Computed values

When Y12Ni6Zn(211) surface (Im-3) is calculated with DFT-r2SCAN, the electron work function is 3.05 eV.